Simulation summary

amorphous InGaZnO4 of low density (4.75 g/cm³), 11 O atoms (those within 4 Å of the defect) at an O vacancy (charge +2; the missing O was bonded to 2 In and 2 Zn; nearest metals Zn at 1.9 Å, Zn at 2.3 Å, In at 2.3 Å, In at 3.0 Å and Zn at 3.3 Å) / r2SCAN (remark: not checked against measurements; a learned potential made the glass; the structure isn't a minimum in HSE06; includes a lasting rearrangement of the glass; without the cell's charged background, about 0.2 eV higher per unit of positive charge) / initial-state ⟨EB(defect) − EB(no defect)⟩ for the O 1s level of the same atoms 0.01 eV